DFT results

bare tetragonal SrTiO3(001), TiO2-ended, ordered monolayer of the alcohol C4H10O (R-OH → RO* + H*, R = butyl, H* on a surface anion), coverage 4.95 molecules nm⁻², 3 per surface cell by rev-vdW-DF2 (remark: this kind of calculation missed its lab check; such changes were mostly too negative; protons moved, so the layer isn't quite the equation's product) => coating-induced vacuum level shift without band bending -1.27 eV
low quartz (SiO₂), Al_Si–As_Si complex, ground-state structure at each charge state q by HSE06 (remark: the supercell may bias an open shell's anisotropy; not checked against measurements) => lowest of the three principal elastic dipole components, charge +1, Fermi level pinned to the VBM (positive = lattice dilation) -1.2 eV, P2 (principal elastic dipole components ordered P1 ≤ P2 ≤ P3, positive = expansive), q = +1, EF = E_VBM -0.1 eV, largest principal value of the elastic dipole tensor in charge state +1 with the Fermi level at the VBM (positive for lattice expansion) 2.5 eV
Ir interstitial in a-InGaZnO₄, net charge +3, mean of per-cell minimum-energy sites by r²SCAN (remark: a learned potential made the glass; charge or spin leaves the guest in some cells) => q_Bader(Ir) 1.51 e, spin moment of the whole cell (N↑ − N↓) 0.7 Bohr magnetons
isolated Nb adatom on a 1T-ZrS₂ monolayer by r2SCAN+rVV10 (remark: this method missed its lab check on barriers; may depend on the cell and k-mesh) => adatom migration barrier for hopping in the most favourable direction 1.347 eV
TiCl₄* + SiI₃* → TiCl₃* + SiClI₃* on Ti₅Si₃(0001) (Si/Ti termination) by harmonic transition-state theory on optB88-vdW//rev-vdW-DF2 (remark: the same calculation in rev-vdW-DF2 missed its lab check on barriers; the program warned about an electronic state; close to its periodic image, so may depend on the cell's size; a much lower path may exist; the path's real top is probably higher; only an estimate, as no saddle converged) => log10 k_fwd (s⁻¹ per site, unit coverages) at 200 °C -11.1, log10 k_fwd (s⁻¹ per site, unit coverages) at 300 °C -6.9, log10 k_fwd (s⁻¹ per site, unit coverages) at 400 °C -4.0
Pt_i in a-SiN:H ([H] = 20 at.%), charge q = +3, EF − E_VBM = Eg/2, mean of the per-cell minimum-energy sites by r²SCAN (remark: not checked against measurements; the glass is a bond-switching model; charge or spin leaves the guest in some cells; the guest binds to a flaw of the glass in some cells) => E_sol (ref. bulk Pt) 6.34 eV, solution energy relative to a free Pt atom 0.67 eV
diamond cubic Si [Fd3̄m, #227], Bi_Si–In_Si complex, ground-state structure at each charge state q by HSE06 => ΔEf (q = 0) at a hydrostatic volume change ΔV/V0 = -1.5% 240 meV, ΔEf (q = 0) at a hydrostatic volume change ΔV/V0 = +1.5% -234 meV, change in defect formation energy at -2% biaxial strain in the (001) plane, most favorable orientation, charge state 0 395 meV, change in defect formation energy at +2% biaxial strain in the (001) plane, most favorable orientation, charge state 0 -400 meV, ΔE_form (-1% strain, uniaxial stress ∥ [110], q = 0, most stable orientation) 86 meV, ΔE_form (+1% strain, uniaxial stress ∥ [110], q = 0, most stable orientation) -99 meV
non-crystalline Ga-Zn oxide of metal composition Ga:Zn = 2:1, O atom (bonded to 3 Ga; 3.66 Å from the defect) at an O vacancy holding two H (charge +2; as one H on metal and a hydroxyl; the missing O was bonded to 2 Ga and 2 Zn; nearest metals Ga at 1.9 Å, Zn at 1.9 Å, Ga at 2.4 Å, Zn at 2.5 Å and Zn at 3.3 Å) by r²SCAN (remark: not checked against measurements; a learned potential made the glass; without the cell's charged background, about 0.2 eV higher per unit of positive charge; with the core hole its sign may differ) => initial-state oxygen 1s core-electron binding energy minus its mean value in the film without defects -0.05 eV, O 1s binding energy shift in the initial-state approximation, relative to the same atom without the defect 0.12 eV
clean m-HfO₂(001), C atom (bonded to H and 3 F) of intact adsorbed CHF3, adsorbate coverage of 0.95 per nm² by r2SCAN ΔSCF on r2SCAN+rVV10 geometries (remark: not checked against measurements; the surface is metastable, as it has a lower form; a bond of the surface opens; less sure, as electrons probably drifted into a level that the hole pulls down) => C 1s core-electron binding energy shift (ΔCEBE) from C attached to H and 3 F in gaseous CHF₃ 0.05 eV, ΔBE_final(C 1s) vs. C bonded to H and 3 F in gas-phase CHF₃ -1.67 eV
vapor-phase conversion of Sc(CH₃)₂Br and Al(CH₃)₃ into Sc(CH₃)₃ and Al(CH₃)₂Br by exchange of ligands by r2SCAN-D4//ωB97X-D3(BJ) (remark: not checked against measurements) => enthalpy change from reactants to products at 298 K 71.6 kJ mol⁻¹
rhombohedral Bi₂Te₃ [R3̄m, #166], Ge_Te defect, site 6c, coordination 3 Bi + 2 Te, d_mean = 3.36 Å by r2SCAN+rVV10 => Ge–Te nearest-neighbour bond length for charge +4 2.70 Å, Ge dopant offset from the lattice site at q = +4 2.10 Å
the reaction Al(CH3CH(CH2)CH3)3* + RuCl2(CO)3* → Al(CH3CH(CH2)CH3)3Cl* + RuCl(CO)3* on Al/Ru-terminated RuAl(110) by r2SCAN+rVV10//rev-vdW-DF2 (remark: this method puts whole depositions too far uphill; the slab's lower magnetic state isn't used) => reaction energy relative to isolated adsorbed species, without coadsorbate interactions 0.22 eV
Si dangling bond back-bonded to three O atoms near the SiO₂/Si(001) interface, 3.1 Å into the amorphous SiO2 from interface 1, total charge 0, reaction: Si• + HF → Si-F + H by r²SCAN (remark: one path at one site in one model; not checked against measurements) => IS energy referenced to the separated reactants, neutral dangling bond and gas-phase HF -0.44 eV, saddle-point energy relative to the neutral dangling bond and HF at infinite separation 0.42 eV, ΔE_rxn (separated reactants → separated products) -1.13 eV
Hf [P6₃/mmc, #194], Fe diffusing by the vacancy mechanism, substituting for Hf, as a complex with a vacant Hf site by r²SCAN (remark: this method missed its lab check on differences between solutes) => activation energy of diffusion with equilibrium vacancies 3.33 eV, extrinsic diffusion activation energy (fixed vacancy concentration) 0.81 eV
bare C54-phase TiSi₂(001), Cl atom (bonded to Ti of the surface) of reacted SiH3Cl (split into SiH3 (on Si and Ti) and Cl (on Ti)), adsorbate coverage of 0.64 per nm² by r2SCAN+rVV10 (remark: the thin slab distorts; the surface is metastable, as it has a lower form; other products may be lower) => length of the Cl-Ti bond to the substrate 2.27 Å, height above the topmost non-hydrogen atom of the adsorbate-free surface 2.4 Å
(2×2) phase of fcc-site O on Ir(111) at 1/4 ML coverage, F atom (bonded to Ti, and to Ir of the surface; F-Ti 1.93 Å, F-surface Ir 2.14 Å) of intact adsorbed TiF4, adsorbate coverage of 0.98 per nm² by r2SCAN ΔSCF on r2SCAN+rVV10 geometries (remark: its lab check passed, but had no case like this; partly dissociated, with a bond stretched by over 18%; a bond of the surface opens) => binding energy of the F 1s photoemission line (zero at the Fermi level, calibrated using one measured line) 683.63 eV
an isolated pair of neutral Os and Hg atoms, lowest electronic state found, spin-unrestricted by scalar-relativistic r2SCAN (remark: spin-contaminated, so the true ground state's may differ) => 2M_S at R = 0.6 Å 0.00, 2M_S at R = 0.7 Å 0.00
P21/c-phase HfO₂ doped with magnesium (3.12% of cations), with oxygen vacancies on 1.56% of oxygen sites for charge compensation and on another 3.12% without compensation, zero external stress, random alloy modelled by one Hf₃₁MgO₆₁ SQS by PBEsol (remark: not checked against measurements) => shortest edge length of the pseudo-cubic unit cell 5.093 Å, median of the three pseudocubic lattice parameters 5.166 Å, longest cell edge in the pseudocubic setting 5.251 Å
amorphous SnO₂ network, reaction Sn-O + H2O → Sn-OH + H-O of one molecule with one Sn-O bond, single typical site: bond length 2.22 Å, Sn under attack with 7 O neighbors, departing O with 3 Sn neighbors and angles to the bond of 113° and 139° by r2SCAN+rVV10 (remark: a learned potential made the glass; other bonds change too; the attacked bond doesn't fully break) => ZPE correction to ΔE_rxn (relative to the separated gas molecule and glass) 0.15 eV
perovskite BaZrO3 with 1 Sc for Zr and 1 F for O in 8 formula units, lowest arrangement found, stress-free, space group Pm by LDA (remark: not checked against measurements) => theoretical energy gap 3.21 eV
reaction Ni(CH2CHCH)(Cp)* → Ni(Cp)* + CH2CHCH* on Ni-terminated δ-Ni2Si(100) (axes b < a < c) by harmonic transition-state theory on rev-vdW-DF2 (remark: this method missed its lab check on barriers; an adsorbate's ring lies on the surface, and has nearly left its metal) => log10 kf(200 °C) in s⁻¹ 9.3, log10 kf(300 °C) in s⁻¹ 10.0, log10 kf(400 °C) in s⁻¹ 10.5
SiGe cluster model SiH(OH)₂-GeH₃ at the first transition state of its NH₃-facilitated Si–Ge hydrolysis in water, 3 further explicit waters, etchant at 1 mol/L, associative path; at this point: Si-O forms and H transfer by ωB97M-V/SMD//B3LYP-D4 => bond order (Wiberg) of the Si–Ge linkage to the departing fragment 0.90, intrinsic atomic orbital partial charge on the central silicon atom 1.25 e, net atomic charge of the leaving Ge from IAO population analysis 0.13 e, bond order (Wiberg) of the nascent Si–O bond 0.33
N-vacancy–2H complex near the interface of a Si₃N₄ overlayer on the polar GaN faces, at a depth of 1.4 Å in GaN, measured from interface 1 between its Ga face (0001) and Si₃N₄ by HSE06 (remark: one site in one model; the passivant doesn't stay bonded at the defect; its depth differs with its charge) => integrated spin density in charge state +3 0.00 Bohr magnetons
the transition state for diffusion of H into the Pt(111) surface, the most weakly bound atom of an adsorbed layer of 10.6 H atoms/nm² (5 per cell), with the others left on the surface, between its most stable site up to 2.15 Å deep and that 2.15 to 4.3 Å deep by rev-vdW-DF2 => H local-mode frequency, lower of two normal to the migration path, host frozen 1337 cm-1, frozen-host vibration frequency of the hydrogen atom for the harder of its two modes transverse to the path 1346 cm-1